CH adsorbed on Ir(111) already carrying 23.3 B adatoms per square nanometre (in-plane cell area 1.03 nm²) was studied in rev-vdW-DF2 (remark: the surface itself rearranges; the layer rearranges into a lower form than its reference; the search may have missed a lower arrangement of the layer), where its q_Bader(ads) equals -1.77 e, its adsorbate-induced work function change equals -0.12 eV and its largest harmonic frequency of the adsorbed species equals 3052 cm^-1.
A Zn atom (bonded to 4 O; 3.33 Å from the defect) at an O vacancy holding one H (charge -1; as H on metal; the missing O was bonded to 3 In and 1 Ga; nearest metals Ga at 2.0 Å, In at 2.2 Å, In at 2.3 Å, In at 2.7 Å and In at 3.0 Å) in low-density amorphous InGaZnO₄ (5.53 g/cm³) was studied in HSE06 on r²SCAN geometries (remark: such values missed their lab check; a learned potential made the glass; metals trap two of the electrons, and in HSE06 such forms are almost never as stable as charge +1), where its C_Q (e²qQ/h) of ⁶⁷Zn equals 16.8 MHz.
An O atom (bonded to 2 In and 1 Ga; 3.63 Å from the defect) at interstitial H (charge +1; as a hydroxyl; nearest metals In at 2.5 Å, In at 2.7 Å, In at 2.7 Å, Ga at 2.8 Å and Ga at 2.9 Å) in a-InGaO (In:Ga = 3:1) was studied in DFT-r2SCAN (remark: not checked against measurements; a learned potential made the glass; includes a lasting rearrangement of the glass; without the cell's charged background, about 0.2 eV higher per unit of positive charge; with the core hole its sign may differ), where its initial-state O 1s core-level binding energy shift relative to the O average in the defect-free film equals 0.03 eV and its initial-state O 1s core-level binding energy shift relative to the same atom in the defect-free structure equals 0.08 eV.
the (334)[11̄0] Σ17 STGB in CsCl-structured RuAl was studied in DFT-PBEsol (remark: not checked against measurements), where its grain boundary energy equals 1.637 J/m2.
Within DFT (LDA), polar orthorhombic (Pca21) HfO2 with Ce on 12.5% of the cation sites ((111) film at +2% biaxial strain, one quasi-random Hf28Ce4O64 cell, single domain, axis 1 the long one and 3 along the polarization as counted from fluorite) (remark: not checked against measurements) is found to have a piezoelectric modulus e33 of -1.38 C/m², a piezoelectric modulus e31 of -1.68 C/m², a piezoelectric modulus e32 of -1.30 C/m², a piezoelectric modulus e15 of -0.22 C/m² and a piezoelectric modulus e24 of 0.72 C/m².
the gas-phase protolysis Ru(C2H5)Cp(CO)2 + HI → RuCpI(CO)2 + C2H6 was studied in r²SCAN-D4//ωB97X-D3(BJ) (remark: the same calculation in ωB97M-V missed its lab check on transition metals' reaction enthalpies), where its enthalpy change of the reaction at 298 K equals -134.7 kJ/mol.
Within DFT-r2SCAN, the Σ5 (001) twist grain boundary in CsCl-type NiAl is found to have a d_min(Al-Al) of 2.53 angstrom, a nearest-neighbor Al-Ni distance (shortest) of 2.36 angstrom and a d_min(Ni-Ni) of 2.47 angstrom.
Within DFT-r2SCAN, cation-anion co-doped bulk Al₀.₆₇Sc₀.₃₃N in the graphite-like hexagonal phase (sheets held planar, Ca replacing 4.17% of cations and O replacing 4.17% of anions) (relaxed lattice parameters and positions (zero stress), one Al₃₀Sc₁₆Ca₂N₄₆O₂ SQS, no configurational averaging) (remark: not checked against measurements) is found to have a ΔE relative to wurtzite of 97.3 meV per formula unit.
A Ga atom (with a share of the trapped electrons; neighbours O at 1.89, 1.97 and 2.01 Å; nearest metal Zn at 2.45 Å; 1.55 Å from the defect) at an O vacancy (charge 0; the missing O was bonded to 1 Ga and 3 Zn; nearest metals Zn at 1.5 Å, Ga at 1.6 Å, Zn at 2.2 Å, Zn at 2.6 Å and Zn at 2.8 Å) in amorphous oxide with a metal composition of In:Ga:Zn = 1:1:4 was studied in DFT-r2SCAN (remark: not checked against measurements; a learned potential made the glass; includes a lasting rearrangement of the glass; with the core hole its sign may differ), where its initial-state Ga 1s core-level binding energy shift relative to the Ga average in the defect-free film equals 0.27 eV and its initial-state Ga 1s core-level binding energy shift relative to the same atom in the defect-free structure equals -0.01 eV.
Within ωB97M-V//ωB97X-D3(BJ), gaseous Mo(PhEt)(CO) (name: carbonyl(ethylbenzene)molybdenum) is found to have a Mo 4d character of the added electron's orbital in the geometry-optimised anion of 42 %, a C 2p character of the added electron's orbital in the geometry-optimised anion of 39 %, an O 2p character of the added electron's orbital in the geometry-optimised anion of 12 %, a fraction of the relaxed anion's excess-electron orbital outside the occupied free-atom shells of 6 % and an excess-electron orbital RMS radius (optimised anion) of 2.0 angstrom.
Within PBEsol + Boltzmann transport, C49 zirconium disilicide (remark: the same calculation in r2SCAN missed its lab check) is found to have a phonon-limited electrical resistivity along a at 373 K of 17.9 uOhm cm, a phonon-limited electrical resistivity along b at 373 K of 41.3 uOhm cm, a ρ_ph along the c axis at 373 K of 15.1 uOhm cm and a directionally averaged electron-phonon resistivity at 373 K of 20.5 uOhm cm.
The reaction Hf(SCH3)2* + 2 Cl* → Hf vacancy + HfCl2(SCH3)2(g) at a top Hf atom (originally bonded to 4 O and 3 Cl) on Cl-terminated m-HfO₂(1̄11) (9.2 Cl nm⁻²) (surface area of 1.31 nm² per cell) was studied in rev-vdW-DF2//r²SCAN+rVV10 (remark: not checked against measurements; includes the strain of a crowded layer; may include a rearrangement of the surface), where its etch product desorption energy equals 2.03 eV.
the appearance of Cl⁺ from gaseous MoF₃Cl₂ under electron impact (co-products: MoF₃Cl + 2 e⁻) was studied in ωB97M-V//ωB97X-D3(BJ) (remark: not checked against measurements), where its 0 K thermochemical threshold energy equals 15.31 eV.
the gas-phase EI fragmentation MoClBr₃ + e⁻ → [MoClBr₂]⁺ + Br + 2e⁻ was studied in ωB97M-V//ωB97X-D3(BJ) (remark: not checked against measurements), where its 0 K thermochemical threshold energy equals 11.55 eV.
Within ωB97M-V/SMD//B3LYP-D4, the second transition state in the aqueous cleavage of the Si-O bond of Si(OH)3-OTi(OH)3 (a cluster model of a silicate of Ti) by OH⁻ (3 further explicit waters, etchant at 1 mol/L, associative path; at this point: Si-O breaks) is found to have a Wiberg index of the scissile Si–O bond to the leaving group of 0.29, a charge of the central Si in Knizia's intrinsic atomic orbital scheme of 1.87 e and a leaving O atom charge (IAO) of -0.78 e.
Within TASK on r²SCAN+rVV10 geometries, a polar Pca2_1 Hf₀.₅Zr₀.₅O₂(111) slab between the (0001) faces of two ruthenium electrodes shorted together (6 cation planes thick, ordered alloy, hcp Ru strained to fit the film, abrupt single-domain model, polarization counted from cubic fluorite, with 1/2 O added and 1/2 H added for each outermost cation at its top interface, polarized away from the top interface) (remark: the same calculation in HSE06 missed its lab check) is found to have an E_C − E_F at the interface that the polarisation points away from of 2.76 eV, an electron barrier height for polarization directed toward the interface of 2.46 eV, a φ_Bp at the interface where P points from the electrode into the film of 2.56 eV and a depth of the valence-band maximum below the electrode Fermi level (P toward the interface) of 2.86 eV.
the gas-phase ion-pair formation e⁻ + AlMe3(NH3) → AlMe2(NH3)⁺ + CH3⁻ + e⁻ was studied in PBE0-D3(BJ)//ωB97X-D3(BJ) (remark: not checked against measurements), where its 0 K thermochemical threshold energy equals 8.53 eV.
Within r²SCAN+rVV10, rock salt GaN with Sc on 45.8% of the cation sites (stress-free, one quasi-random Ga26Sc22N48 cell) is found to have an effective coordination of Ga atoms of 5.9, an average bond length l_av of Ga of 2.148 angstrom, an effective coordination of Sc atoms of 5.9, an average bond length l_av of Sc of 2.200 angstrom, an effective coordination of N atoms of 5.9 and an average bond length l_av of N of 2.170 angstrom.
Within ωB97X-D3(BJ), gaseous WH(SiH3)Cp2 is found to have a magnitude of the dipole moment of 3.85 D.
Within B3LYP-D4/C-PCM, TS2 (SiH₃-GeH₃ + HF, Si–Ge cleavage, SiGe cluster model, aq.) (3 further explicit waters, etchant at 1 mol/L, associative path; at this point: Si-Ge breaks and 2 H transfers) is found to have a Si–Ge_LG distance (LG: leaving group) of 3.327 angstrom and an abs(ν_imag) of 466 cm^-1.
the gas-phase reaction Al(EtCp) → AlH + cyclo[C(CHCH3)CHCHCHCH] was studied in r²SCAN-D4//PBE0-D3(BJ) (remark: the same calculation in ωB97M-V missed its lab check on main-group barriers; the saddle lies below the separated products), where its ΔH‡_298 (single step) equals 187.6 kJ/mol.
Within r²SCAN+rVV10, a free-standing (111) film of 8 cation layers cut from monoclinic (P21/c) Hf0.5Zr0.5O2 (Hf and Zr in alternate planes, in-plane lattice relaxed, with areas as cut, bare) (remark: not checked against measurements) is found to have an average bond length in cation layer 1 from the surface with the higher vacuum level of 2.103 angstrom, an average bond length in cation layer 2 from the surface with the higher vacuum level of 2.125 angstrom, an average bond length in cation layer 3 from the surface with the higher vacuum level of 2.127 angstrom, an average bond length in cation layer 4 from the surface with the higher vacuum level of 2.128 angstrom, an average bond length in cation layer 5 from the surface with the higher vacuum level of 2.128 angstrom and an average bond length in cation layer 6 from the surface with the higher vacuum level of 2.127 angstrom.
Within PBEsol + Landauer transport, B substituting for Si at the (011) twin boundary in MnP-type NiSi (1.51 solute atoms per nm²) (remark: the same calculation in r2SCAN missed its lab check on pure metals' clean boundaries; may not be converged) is found to have an added area-specific resistance vs. the undoped boundary of -0.010 fΩ m², an area-specific resistance of 1.77 fΩ m², a mean electron reflection probability of 50.2 % and a Landauer conductance per unit area of 0.2835 ×10¹⁵ S/m².
Within r²SCAN+rVV10, a surface Mo atom (bonded to O and 10 Mo, and to N of the adsorbate; 1.0 Å below the adsorbate-free surface's top heavy atom) beside intact adsorbed Sn(NMe2)4 on p(2×1)-O/Mo(110) (0.5 ML, threefold hollow) (0.89 nm⁻² coverage) is found to have an internuclear distance of the molybdenum-oxygen bond of 2.19 angstrom, a shortest Mo-Mo bond distance of 2.56 angstrom, a max. Mo-Mo bond distance of 3.30 angstrom and a r(Mo_surf–N_ads) of 2.30 angstrom.